{"formula": "Sr2PtAgSn2", "sg": "Pmc21", "xc": "DFT-r2SCAN", "shear modulus [GPa]": 28, "Young's modulus [GPa]": 73}
{"formula": "PtGeSe", "sg": "Pca21, No. 29", "xc": "a photovoltaic cell's simulation (drift-diffusion, with HSE06's gap and AMSET on r2SCAN's bands)", "cell efficiency under the laser at 520 nm [%]": 17.8, "fill factor under the laser at 520 nm [%]": 75, "short-circuit current per watt under the laser at 520 nm [mA/W]": 419, "open-circuit voltage under the laser at 520 nm [V]": 0.57}
{"formula": "K4P2O6·4H2O", "sg": "Cc, No. 9", "xc": "r2SCAN+rVV10, harmonic", "lowest optical phonon at Γ (negative if imaginary) by r2SCAN [cm⁻¹]": 46, "highest phonon at Γ without the LO shift by r2SCAN [cm⁻¹]": 3437, "lowest phonon among the waves that double the cell (negative if imaginary) by r2SCAN [cm⁻¹]": 30, "most imaginary phonon (negative, or 0 if there is none) by r2SCAN [cm⁻¹]": 0, "top of the phonon spectrum by r2SCAN [cm⁻¹]": 3442, "mean phonon frequency by r2SCAN [cm⁻¹]": 808}
{"formula": "Heusler Cu2HfAl", "sg": "Fm-3m, No. 225", "xc": "DFT-r2SCAN", "volume [Å³ per atom]": 14.6}
{"formula": "LiGeF5", "sg": "C2/c, No. 15", "xc": "DFT-HSE06", "calculated band gap [eV]": 8.10}
{"formula": "Ba2CaB6O12", "sg": "R-3, No. 148", "xc": "diffusion Monte Carlo on cohesion (with LDA's fixed nodes, against r2SCAN)", "correction by diffusion Monte Carlo to the cohesive energy [eV per atom]": -0.08}
{"formula": "Gd3YO6", "sg": "Ia-3, No. 206", "xc": "DFT-HSE06", "formation energy [eV per atom]": -3.60}
{"formula": "LiTb3Al2", "sg": "P-3m1", "xc": "DFT-r2SCAN", "density [g/cm³]": 6.18, "energy above competing phases [meV/atom]": 8, "states at Fermi level [per eV per atom]": 0.62}
{"formula": "Tl-1201 (TlSr2CuO5)", "sg": "P4/mmm", "case": "(001) surface", "xc": "DFT-r2SCAN", "surface energy [J/m²]": 0.93}
{"formula": "FeCo4Al", "sg": "C2/m, No. 12", "xc": "DFT-r2SCAN", "largest atomic moment [μB]": 2.99, "magnetisation [T]": 1.64, "size of the spin polarisation at Fermi level [%]": 60, "lead of parallel spins over the best other order [meV per magnetic atom]": 59}
{"formula": "MgHgO2", "sg": "R-3m", "xc": "the relaxation of a second structure type (r2SCAN)", "calculated functional's gap in the chalcopyrite form [eV]": 0.48}
{"formula": "Co3GaSn2", "sg": "P6/mmm, No. 191", "xc": "DFT-r2SCAN", "density [g/cm³]": 8.23, "energy above competing phases [meV/atom]": 75, "cohesive energy [eV/atom]": 3.91, "states at Fermi level [per eV per atom]": 0.39}
{"formula": "NaSm2Rh2", "sg": "Immm", "xc": "PBEsol with Hubbard-I f levels", "calculated gap in the Hubbard-I limit, where it is zero or a 4f level sets it [eV]": 0.00}
{"formula": "Bi2FeO6", "sg": "P321", "xc": "r2SCAN+U", "calculated band gap [eV]": 0.00}
{"formula": "ZnHfO3", "sg": "R-3c, No. 167", "xc": "DFT-HSE06", "calculated least direct gap [eV]": 5.28}
{"formula": "TiCoSi", "sg": "Pnma", "case": "(101) surface", "xc": "DFT-r2SCAN", "work function [eV]": 3.91}